First-principles data

Formula  System  Functional  Remark  Result
amorphous form of InGaZnO4  O atom (bonded to 2 In and 1 Ga; 3.14 Å from the defect) at an O vacancy holding one H (charge +1; as H on metal; the missing O was bonded to 1 In, 1 Ga and 1 Zn; nearest metals Zn at 2.0 Å, Ga at 2.0 Å, In at 2.5 Å, Ga at 2.7 Å and Ga at 3.1 Å)  HSE06 on r²SCAN geometries  such values missed their lab check; a learned potential made the glass  ¹⁷O quadrupolar coupling constant C_Q 5.88 MHz
amorphous In-Ga-Zn oxide (In:Ga:Zn = 2:1:3)  O atom (bonded to 1 In, 1 Ga and 2 Zn; to 2 In and 2 Zn without the defect; 2.94 Å from the defect) at interstitial H (charge +1; as a hydroxyl; nearest metals Zn at 2.3 Å, Zn at 2.3 Å, Zn at 2.7 Å, Zn at 2.7 Å and Ga at 2.8 Å)  r²SCAN  such values missed their lab check; a learned potential made the glass; the sign means little, as η is near 1  ¹⁷O quadrupolar coupling constant C_Q -1.97 MHz; η_Q 0.97
amorphous 2:1:2 indium-gallium-zinc oxide  O atom (bonded to 2 In, 1 Ga and 1 Zn; 3.97 Å from the defect) at interstitial H (charge -1; as H on metal; nearest metals Ga at 1.7 Å, In at 1.9 Å, In at 3.0 Å, Ga at 3.0 Å and In at 3.2 Å)  r²SCAN  such values missed their lab check; a learned potential made the glass; usually not the lowest form at this charge  ¹⁷O quadrupolar coupling constant C_Q 2.98 MHz; η_Q 0.83
amorphous gallium zinc oxide with an atomic Ga:Zn ratio of 1:5  O atom (bonded to 1 Ga and 2 Zn; 3.12 Å from the defect) at an O vacancy (charge 0; the missing O was bonded to 1 Ga and 3 Zn; nearest metals Zn at 1.3 Å, Zn at 1.6 Å, Zn at 1.8 Å, Ga at 2.3 Å and Zn at 3.3 Å)  LAK on r²SCAN geometries  such values missed their lab check; a learned potential made the glass  ¹⁷O quadrupolar coupling constant C_Q 3.36 MHz